{"formula": "Ru5Mo", "sg": "P-6m2", "xc": "r²SCAN", "density of states within about 0.4 eV of the Fermi level [states/eV per atom]": 0.842}
{"formula": "Ta6CN2", "sg": "P-31m", "xc": "PBE", "density of states within about 0.4 eV of the Fermi level [states/eV per atom]": 0.330}
{"formula": "ordered Sn0.5Ge0.25Si0.25", "sg": "R3m", "case": "neutral interstitial oxygen atom (O(i)), periodic cell with 28 atoms", "xc": "SCAN", "density of states within about 0.4 eV of the Fermi level [states/eV per atom]": 0.171}
{"formula": "TaSiC2", "sg": "P3m1", "case": "phosphorus incorporated on the carbon sublattice (PC) (next to 3 Si and 1 Ta), doped with 25% phosphorus", "xc": "PBE", "remark": "doubtful: the average over energy may be far from the value at the Fermi level itself, and can even change the other way", "density of states within about 0.4 eV of the Fermi level [states/eV per atom]": 0.311}
{"formula": "AuMg3", "sg": "P63/mmc", "case": "at a (0001) biaxial strain of -0.8%", "xc": "PBE", "density of states within about 0.4 eV of the Fermi level [states/eV per atom]": 0.301}
{"formula": "NbMo3S8", "sg": "P-6m2", "case": "neutral S vacancy (site 3 of 4), 36-atom cell", "xc": "GFN1-xTB (tight binding)", "remark": "doubtful: it relaxed to a cell whose proportions differ from the given one's by over 8%", "density of states within about 0.4 eV of the Fermi level [states/eV per atom]": 0.287}
{"formula": "WNbS3Te", "sg": "P3m1", "case": "gallium incorporated on the niobium sublattice (GaNb), 1 out of 4", "xc": "PBE+D3(BJ)", "density of states within about 0.4 eV of the Fermi level [states/eV per atom]": 0.272}
{"formula": "V2Nb2TaN5", "sg": "P3m1", "case": "chromium incorporated on the vanadium sublattice (Cr(V)) (site 2 of 2), doped with 25% chromium", "xc": "PBEsol", "remark": "doubtful: the average over energy may be far from the value at the Fermi level itself, and can even change the other way", "density of states within about 0.4 eV of the Fermi level [states/eV per atom]": 0.264}
{"formula": "HfTiIr2Si4", "sg": "Pm", "case": "neutral Hf vacancy, 32-atom cell", "xc": "r²SCAN", "density of states within about 0.4 eV of the Fermi level [states/eV per atom]": 0.470}
{"formula": "Nb3Ta2HfN6", "sg": "Pm", "case": "neutral interstitial carbon atom (C(i)), periodic cell with 24 atoms", "xc": "rev-vdW-DF2", "density of states within about 0.4 eV of the Fermi level [states/eV per atom]": 0.240}
{"formula": "InNbTiC", "sg": "P-6m2", "case": "lead incorporated on the indium sublattice (PbIn) (next to 6 In and 6 Nb), 1 out of 8", "xc": "LDA", "density of states within about 0.4 eV of the Fermi level [states/eV per atom]": 0.401}
{"formula": "In5CuO8", "sg": "F-43m", "case": "neutral missing indium atom (VIn) (6-fold site), periodic cell with 28 atoms", "xc": "RPBE", "remark": "doubtful", "density of states within about 0.4 eV of the Fermi level [states/eV per atom]": 0.452}
{"formula": "Si7C", "sg": "P-1", "case": "nitrogen incorporated on the carbon sublattice (NC), 1 out of 4", "xc": "r2SCAN+rVV10", "density of states within about 0.4 eV of the Fermi level [states/eV per atom]": 0.115}
{"formula": "MgLuIn3Ga3", "sg": "P-4m2", "xc": "PBE+D4", "density of states within about 0.4 eV of the Fermi level [states/eV per atom]": 0.427}
{"formula": "WC-type ZrTe", "case": "titanium incorporated on the zirconium sublattice (TiZr), doped with 12.5% titanium", "xc": "PBE", "density of states within about 0.4 eV of the Fermi level [states/eV per atom]": 0.337}
{"formula": "Ti6CN5", "sg": "P-1", "xc": "LDA", "density of states within about 0.4 eV of the Fermi level [states/eV per atom]": 0.388}
{"formula": "Co12MgLiP8", "sg": "P-6m2", "xc": "LDA", "density of states within about 0.4 eV of the Fermi level [states/eV per atom]": 0.586}
{"formula": "SrCaNb2O6", "sg": "P4mm", "xc": "LDA", "density of states within about 0.4 eV of the Fermi level [states/eV per atom]": 0.250}
{"formula": "Ni3CoFe2B6", "sg": "Amm2", "case": "copper incorporated on the nickel sublattice (CuNi) (site 2 of 2), 1 out of 6", "xc": "PBEsol", "density of states within about 0.4 eV of the Fermi level [states/eV per atom]": 0.485, "spin polarisation near the Fermi level [%]": -14.03, "net spin moment of the cell [μB]": 4.739, "largest spin moment on one atom [μB]": 1.081}
{"formula": "Si2CGe", "sg": "Cm", "case": "neutral Ge vacancy (site 2 of 3), 24-atom cell", "xc": "PBE+rVV10L", "density of states within about 0.4 eV of the Fermi level [states/eV per atom]": 0.149}
{"formula": "Al2NiPt", "sg": "I4/mmm", "case": "neutral platinum-on-nickel antisite (PtNi), periodic cell with 32 atoms", "xc": "r²SCAN", "density of states within about 0.4 eV of the Fermi level [states/eV per atom]": 0.378}
{"formula": "Pt2Pd4La9", "sg": "P1", "xc": "rSCAN", "density of states within about 0.4 eV of the Fermi level [states/eV per atom]": 0.970}
{"formula": "ordered Hf0.5Zr0.5SeTe", "sg": "P3m1", "case": "arsenic incorporated on the selenium sublattice (AsSe) (next to 3 Hf), 1 out of 8", "xc": "r2SCAN+D3(BJ)", "density of states within about 0.4 eV of the Fermi level [states/eV per atom]": 0.187}
{"formula": "CoNiSi2", "sg": "P21", "case": "neutral Si vacancy (next to 4 Co, 3 Ni and 6 Si), 32-atom cell", "xc": "r²SCAN", "density of states within about 0.4 eV of the Fermi level [states/eV per atom]": 0.332}
{"formula": "SnGe", "sg": "R-3m", "case": "neutral Ge vacancy, 28-atom cell", "xc": "SCAN", "density of states within about 0.4 eV of the Fermi level [states/eV per atom]": 0.277}
{"formula": "eta2-CuAl", "case": "indium incorporated on the aluminum sublattice (InAl) (next to 5 Al and 6 Cu), 1 out of 15", "xc": "PBE", "density of states within about 0.4 eV of the Fermi level [states/eV per atom]": 0.204}
{"formula": "TiTaCN", "sg": "R3m", "case": "P substituting for N, 25% P", "xc": "SCAN", "density of states within about 0.4 eV of the Fermi level [states/eV per atom]": 0.315}
{"formula": "ordered W0.5Mo0.5Si2", "sg": "P4/mmm", "xc": "r²SCAN", "density of states within about 0.4 eV of the Fermi level [states/eV per atom]": 0.102}
{"formula": "Cr", "sg": "Im-3m", "xc": "r²SCAN", "density of states within about 0.4 eV of the Fermi level [states/eV per atom]": 0.691}
{"formula": "RuMo7N8", "sg": "P-3m1", "xc": "PBE", "density of states within about 0.4 eV of the Fermi level [states/eV per atom]": 0.488}
{"formula": "AlB2-type MgB2", "case": "aluminum incorporated on the boron sublattice (AlB), 1 out of 16", "xc": "PBE", "density of states within about 0.4 eV of the Fermi level [states/eV per atom]": 0.230}
{"formula": "Nb2CN", "sg": "Pm", "case": "B substituting for C (site 1 of 4), 25% B", "xc": "optB88-vdW", "density of states within about 0.4 eV of the Fermi level [states/eV per atom]": 0.356}